Crystal  Symmetry  System  Method  Remark  Result
211 MAX phase vanadium aluminium carbide(10-10) surface  -  12.6 Å thick layer  PET-OMat-S (machine-learned potential)  -  surface energy σ 2.95 J/m^2
MnCoNi2  Pmmm  (110) surface, 7.9 Å film  DFT (LDA)  not the ground state  spin polarization ratio near the Fermi energy -11.73 %
YCu  Pm-3m  Ga substituting for Cu, 1 in 16  DFT-PBEsol  -  ΔE$_{sub}$ -0.76 eV
Br1 N1 Na1 Ti1  R3m  substitutional S impurity at the Br site (SBr), dopant: S, 14.3%  DFT-PBEsol  -  cell parameter a 3.296 Å; length of lattice vector c 19.83 Å; average nearest-neighbor distance at the 15-coordinate dopant site 3.039 Å; volume change per atom -1.643 %
Li$_4$BaN$_2$ (lithium barium nitride)  I4$_1$/amd  -  PET-OMat-S (machine-learned potential)  -  V/N 15.2 Å^3/atom
Ta$_3$Nb$_2$VN$_6$ (tantalum niobium vanadium nitride)  P321  -  PET-OMAD-S (machine-learned potential)  -  V/N 11.0 Å^3/atom
wurtzite cadmium monosulfide(10-10) surface  -  10.9 Å thick layer  PBE+D3(BJ)  doubtful: it includes the strain energy of another functional's geometry  surface energy σ 0.49 J/m^2
Hf$_2$Ti$_2$VN$_5$ (hafnium titanium vanadium nitride)  Imm2  -  DFT-PBEsol  -  V/N 10.1 Å^3/atom
hexagonal indium mononitride(11-20) surface  -  9.0 Å thick layer  DFT-HSE06  -  ionization potential (IP) 5.92 eV
WCr2P3  P-6m2  (11-20) surface, 9.3 Å film  DFT-r2SCAN  doubtful  vacuum work function 4.66 eV
BaMg$_2$Sb$_2$ (barium magnesium antimonide)  P-3m1  (10-11)-oriented surface, 7.4 Å thick layer  DFT (LDA)  -  ionization potential (IP) 4.43 eV
HfTa$_2$Nb$_2$C$_5$ (hafnium tantalum niobium carbide)  Imm2  (010)-oriented surface, 4.5 Å thick layer  DFT-r2SCAN  -  vacuum work function 3.11 eV
N4 Si2 Zr1  Pm  -  vdW-DF-C09  doubtful: it includes the strain energy of another functional's geometry  E$_{form}$ -1.32 eV/atom
ordered IrAl$_{0.75}$Ga$_{0.25}$  Im-3m  -  DFT-PBE  doubtful: it includes the strain energy of another functional's geometry  E$_{form}$ -0.82 eV/atom
Al1 B1 N2(100) surface  Pmn2$_1$  12.7 Å thick layer  PBE0@PBE  -  ionization potential (IP) 6.22 eV
rock-salt TiC  Fm-3m  Mo substituting for Ti, 1 in 16  DFT-r2SCAN  -  cell parameter a 4.332 Å; average nearest-neighbor distance at the 6-coordinate dopant site 2.161 Å; volume change per atom -0.088 %